First-principles data

ordered In0.2Ga0.8As0.8Sb0.2 (#44) by GGA-PBEsol -> Debye temperature from elastic constants 289.2 K
CsBeCl3 (#12) by r²SCAN -> electron effective mass 0.42 m₀
ScRhNiSi3 (#12) by GGA-PBEsol -> N(E) within ~0.4 eV of EF 0.378 states/eV per atom
Rb5AgAs2 (R-3m), (11-20) surface, 8.9 Å film by HSE -> surface energy per unit area 0.32 J/m^2
Y2ZnAl3 (Fmmm), neutral Y vacancy (next to 8 Al, 2 Y and 4 Zn), 36-atom cell by r²SCAN -> N(E) within ~0.4 eV of EF 0.463 states/eV per atom
MnCo3Se4 (#215) by optPBE-vdW -> N(E) within ~0.4 eV of EF 0.953 states/eV per atom, spin polarization near EF -1.78 %, maximum atom-resolved spin moment 1.634 Bohr magnetons
MnNi5Zn6 (Immm), (001) surface, 5.6 Å film by HSE -> calculated band gap Eg 0.00 eV
PdSiS2Se (#12), Bi-on-Se substitution (Bi_Se), 1 in 6 by r²SCAN -> total spin magnetic moment of the cell 1 Bohr magnetons, maximum atom-resolved spin moment 0.192 Bohr magnetons
ordered MgCo2As1.5P0.5 (#38) by PBEsol+SOC -> net magnetization 0.18 μB/atom
Mg3Ni2In2 (R-3m), (0001) surface, 13.9 Å film by BEEF-vdW (remark: doubtful: it includes the strain energy of another functional's geometry) -> surface energy per unit area 0.97 J/m^2
PdNi4, (100)-cut slab, about 7 Å thick ({211} on the underlying cubic axes), with Co for the outermost Ni by GGA-PBEsol -> net magnetization 0.82 μB/atom
FeWO4Cl (#129) by PBEsol+DMFT (remark: not the ground state) -> maximum long-time d-shell magnetic moment in the paramagnetic phase 4.669 Bohr magnetons, largest instantaneous d-shell magnetic moment 4.701 Bohr magnetons